Calculated properties

TaLiO3 (R-3c) by DFT-HSE06 => lattice constant a 5.173 Å, lattice constant c 13.69 Å, density 7.410 g/cm³, mean distance to the nearest neighbour 1.968 Å, shortest distance from O to its first shell of neighbours 1.966 Å, longest distance from O to its first shell of neighbours 1.979 Å [experiment: a = 5.22, c = 13.763 Å (trigonal); TaLiO3 (R3c): density = 7450 kg/m³ (single crystal, trigonal 3m)]
MnLiKO2 (C2/m), spins ferromagnetic by DFT-PBEsol => lattice constant a 10.86 Å, lattice constant b 3.407 Å, lattice constant c 8.283 Å, density 3.325 g/cm³, mean distance to the nearest neighbour 2.153 Å, β of the conventional cell 119.9 °
ordered GeS0.5Se0.5 (Pmn2_1) by r2SCAN+rVV10 => lattice constant a 3.705 Å, lattice constant b 10.74 Å, lattice constant c 4.489 Å, density 4.763 g/cm³, mean distance to the nearest neighbour 2.481 Å, shortest distance from S to its first shell of neighbours 2.425 Å
CuNi4Nd (Cmmm), +1.5% biaxial strain in the (001) plane by DFT-PBEsol => lattice constant a 4.899 Å, lattice constant b 8.596 Å, lattice constant c 3.913 Å, density 8.921 g/cm³, mean distance to the nearest neighbour 2.474 Å, longest distance from Nd to its first shell of neighbours 3.154 Å
Co6Hf3B3Si2Ge (Fmm2) by DFT-r2SCAN => lattice constant a 5.079 Å, lattice constant b 15.24 Å, lattice constant c 9.040 Å, density 9.968 g/cm³, mean distance to the nearest neighbour 2.207 Å, shortest distance from Hf to its first shell of neighbours 2.693 Å
Ti2FeS4 (F-43m) by DFT-PBEsol => lattice constant a 9.872 Å, density 3.864 g/cm³, mean distance to the nearest neighbour 2.261 Å, shortest distance from S to its first shell of neighbours 2.189 Å, longest distance from S to its first shell of neighbours 2.438 Å [experiment: Ti2FeS4 (heideite, C2/m): density = 3.95 g/cm³]
AuNb (P4/mmm), -1% biaxial strain in the (001) plane by DFT-r2SCAN => lattice constant a 2.851 Å, lattice constant c 4.248 Å, density 13.94 g/cm³, mean distance to the nearest neighbour 2.851 Å, shortest distance from Nb to its first shell of neighbours 2.851 Å, longest distance from Nb to its first shell of neighbours 2.929 Å
SnPdPtMn (F-43m), at 4 GPa by DFT-PBEsol => lattice constant a 6.292 Å, density 12.67 g/cm³, mean distance to the nearest neighbour 2.724 Å
Hg3Mg5S7Se (P3m1), -1% biaxial strain in the (0001) plane by DFT-r2SCAN => lattice constant a 4.071 Å, lattice constant c 26.82 Å, density 4.429 g/cm³, mean distance to the nearest neighbour 2.475 Å, shortest distance from Se to its first shell of neighbours 2.517 Å, longest distance from Se to its first shell of neighbours 2.655 Å
Ga5Co4Rh (P4/mmm), -0.5% uniaxial strain along [001] by DFT-PBEsol => lattice constant a 2.893 Å, lattice constant c 14.16 Å, density 9.631 g/cm³, mean distance to the nearest neighbour 2.475 Å, shortest distance from Ga to its first shell of neighbours 2.459 Å, longest distance from Ga to its first shell of neighbours 3.115 Å
Ti2Co4IrPt (P4/mmm) by DFT-r2SCAN => lattice constant a 3.683 Å, lattice constant c 7.300 Å, density 12.06 g/cm³, mean distance to the nearest neighbour 2.591 Å
BAlPSb (P-4m2) by DFT-r2SCAN => lattice constant a 3.740 Å, lattice constant c 11.07 Å, density 4.084 g/cm³, mean distance to the nearest neighbour 2.250 Å
ordered Ta0.25Nb0.75As0.25P0.75 (Cm), at 20 GPa by DFT-r2SCAN => lattice constant a 11.53 Å, lattice constant b 3.272 Å, lattice constant c 6.602 Å, density 8.728 g/cm³, mean distance to the nearest neighbour 2.474 Å, shortest distance from As to its first shell of neighbours 2.528 Å
Cr3Ta2C2N3 (P3m1) by DFT-r2SCAN => lattice constant a 2.824 Å, lattice constant c 13.57 Å, density 10.34 g/cm³, mean distance to the nearest neighbour 2.083 Å, shortest distance from Ta to its first shell of neighbours 2.207 Å, longest distance from Ta to its first shell of neighbours 2.243 Å
InAu6Cu2 (Immm) by DFT-r2SCAN => lattice constant a 3.673 Å, lattice constant b 8.942 Å, lattice constant c 9.152 Å, density 15.73 g/cm³, mean distance to the nearest neighbour 2.753 Å
CoNiAlSi2 (P2/c) by DFT-r2SCAN => lattice constant a 4.560 Å, lattice constant b 7.886 Å, lattice constant c 6.818 Å, density 5.439 g/cm³, mean distance to the nearest neighbour 2.265 Å, β of the conventional cell 90.08 °
SbTeSe3 (P2_1/m), at 6 GPa by DFT-r2SCAN => lattice constant a 6.191 Å, lattice constant b 3.796 Å, lattice constant c 10.67 Å, density 6.449 g/cm³, mean distance to the nearest neighbour 2.676 Å
In2Ta3Se6 (R32) by DFT-PBEsol => lattice constant a 5.955 Å, lattice constant c 24.61 Å, density 8.214 g/cm³, mean distance to the nearest neighbour 2.686 Å
Nb8TaZr3 (R3m) by DFT-r2SCAN => lattice constant a 5.505 Å, lattice constant c 27.04 Å, density 8.409 g/cm³, mean distance to the nearest neighbour 2.887 Å, shortest distance from Zr to its first shell of neighbours 3.161 Å, longest distance from Zr to its first shell of neighbours 3.420 Å
BiK2SbO4 (C2) by DFT-r2SCAN => lattice constant a 7.890 Å, lattice constant b 8.101 Å, lattice constant c 5.787 Å, density 5.193 g/cm³, mean distance to the nearest neighbour 2.191 Å, β of the conventional cell 125.1 °
Ni5Pt2Fe2Mn (P4/mmm) by DFT-r2SCAN => lattice constant a 2.650 Å, lattice constant c 17.49 Å, density 11.49 g/cm³, mean distance to the nearest neighbour 2.538 Å
ordered In0.25Al0.75N (Pm), +1% biaxial strain in the (001) plane by DFT-PBEsol => lattice constant a 5.246 Å, lattice constant b 3.231 Å, lattice constant c 5.551 Å, density 4.443 g/cm³, mean distance to the nearest neighbour 1.923 Å, shortest distance from Al to its first shell of neighbours 1.848 Å
SeS2 (R-3m) by r2SCAN+D3(BJ) => lattice constant a 3.533 Å, lattice constant c 17.73 Å, density 3.719 g/cm³, mean distance to the nearest neighbour 2.511 Å, shortest distance from Se to another atom 2.511 Å
Ni2Sc7Te2 (Imm2), -3% uniaxial strain along [100] by DFT-r2SCAN => lattice constant a 3.561 Å, lattice constant b 14.46 Å, lattice constant c 9.087 Å, density 4.879 g/cm³, mean distance to the nearest neighbour 2.697 Å, shortest distance from Ni to its first shell of neighbours 2.580 Å